Simulation summary

cubic cesium rubidium tantalum sulfide CsRb2TaS4 in P213 by hybrid DFT (HSE06) -> magnetization M 0.00 μB per atom
Ni7In2Si8O26 in P1 by r2SCAN+U -> theoretical minimum vertical gap between the valence and conduction bands 3.23 eV